Calculated properties

Calculations on VMo4Ir5 in No. 123 with HSE06 yield a theoretical energy gap of 0.00 eV. With HSE06, we obtain for the (100) surface plane of B5N4P in No. 82 (thickness t = 12.1 Å) a theoretical energy gap of 1.52 eV. Calculations on the (11-20) surface plane of ScTiSnN in No. 186 (thickness t = 7.9 Å) with PBEsol yield a theoretical energy gap of 0.00 eV. Calculations on the (11-20) surface of K5AuP2 in R-3m (5.6 Å film) with HSE06 yield a theoretical energy gap of 0.19 eV. Calculations on the (0001) surface of Ta2Nb5 in R-3m (6.6 Å film) with HSE06 yield a theoretical energy gap of 0.00 eV. Calculations on the (100) surface plane of BaAuAgGe2 in No. 119 (thickness t = 9.1 Å) with TASK yield a theoretical energy gap of 0.00 eV. Calculations on the (10-10) surface plane of SrMg2Au4Al in No. 166 (thickness t = 3.9 Å) with HSE06 yield a theoretical energy gap of 0.00 eV. Calculations on a (001) film of VSiO3 (ca. 10 Å thick, in the ordered crystal's own setting, outermost O sites occupied by Se) with HSE06 (remark: doubtful) yield a theoretical energy gap of 0.85 eV. Calculations on Hf2NiSi2 in No. 127 with HISS yield a theoretical energy gap of 0.00 eV. Calculations on Au6CuSn12 in No. 148 with PBEsol yield a theoretical energy gap of 0.00 eV. Calculations on the (110) surface plane of RhAsP in No. 14 (thickness t = 8.0 Å) with HSEsol yield a theoretical energy gap of 0.00 eV. Calculations on RhTaO4 in No. 13 with HSE12s yield a theoretical energy gap of 2.73 eV. Calculations on the (11-20) surface of Co2AuCu3Sn6 in P312 (7.0 Å film) with HSE06 yield a theoretical energy gap of 0.00 eV. With r2SCAN, we obtain for the (100) surface plane of Ti8In in No. 139 (thickness t = 17.7 Å) a theoretical energy gap of 0.00 eV. With HSE06, we obtain for HgZnO2 in No. 166 a theoretical energy gap of 2.23 eV. With SOGGA, we obtain for the (110) surface plane of La4Pd2Sn5 in No. 12 (thickness t = 12.9 Å) a theoretical energy gap of 0.00 eV. With HSE06, we obtain for the (100) surface plane of Ca4ZnO5 in No. 79 (thickness t = 11.0 Å) a theoretical energy gap of 3.74 eV. With HSE06, we obtain for Sc3MgO in Pm-3m a theoretical energy gap of 0.00 eV. Calculations on the (001) surface plane of K2TeBr4I2 in No. 12 (thickness t = 12.9 Å) with HISS yield a theoretical energy gap of 2.93 eV. Calculations on the (0001) surface plane of Cs2TaBr6 in No. 164 (thickness t = 6.3 Å) with HSE06 yield a theoretical energy gap of 0.00 eV. With HSE06, we obtain for PuPd2 in No. 227 a theoretical energy gap of 0.00 eV. With mTASK, we obtain for Al5PAsSb3 in No. 160 a theoretical energy gap of 1.86 eV. Calculations on Cd2OSe in I-42d with HSE06 yield a theoretical energy gap of 0.83 eV. Calculations on the (101) surface plane of U2N2Te in No. 139 (thickness t = 3.7 Å) with HSEsol (remark: doubtful) yield a theoretical energy gap of 1.15 eV.